formula  symmetry  method  formation energy [eV/atom]
TiNb₂MoN₄  No. 156  PET-OMat-S (machine-learned potential)  -1.02
ScZrRuCu  No. 216  mBEEF  -0.48
Mg₄AuAg₂  No. 166  DFT (PBEsol)  -0.28
TaZr₂MoP₄  No. 25  hybrid DFT (HSE06)  -1.10